compound & symmetry & case & functional & result & expt. \\
\hline
Mn2O3 & Immm & - & r²SCAN & incompressibility 168 GPa & Mn2O3 (phase not stated): bulk modulus = 169.1 GPa \\
VO & Pmmn & double counting: following, kelvin: 600 & PBEsol+DMFT at 600 K, paramagnetic & paramagnetic DMFT band gap 2.3 eV; largest long-lived local moment of the paramagnet along a single axis from dynamical mean-field theory 2.8 μ_B; largest equal-time local moment ⟨m_z²⟩^(1/2) from dynamical mean-field theory (DMFT) 2.94 μ_B & - \\
Hg3CdSb4 & P-1 & without spin polarization & r²SCAN & ρ 8.35 g/cm^3; crystal binding energy relative to isolated atoms 1.58 eV/atom; N(E_F) 0.03 per eV per atom & - \\
K4Ca2Sb2Te & I4/mmm & - & HSE & calculated energy gap 2.16 eV & - \\
Sr2CdF6 & P-62m & - & HSE & calculated E_g^dir 7.44 eV & - \\
Li2CuAlP2 & P-4m2 & - & r2SCAN+rVV10 & formation energy from the elements -0.62 eV/atom & - \\
cubic perovskite RbNiF3 & - & - & r2SCAN+U fit to orders, Monte Carlo & Néel point from a spin-model fit to magnetic orders 168 K & - \\
RbYbO2 & R-3m & - & r²SCAN & formation energy from the elements -2.71 eV/atom & - \\